DFT results

Crystal; Symmetry; Functional; V/N [A^3/atom]
ZnBeSeTe; P3m1; DFT-LDA; 21.5